DFT results

formula	space group	system	theory	substitution energy [eV]
tetragonal In4Sb3Se	No. 121	substitutional tungsten on the antimony site (site 2 of 2), 1-in-12 replacement	r2SCAN	4.85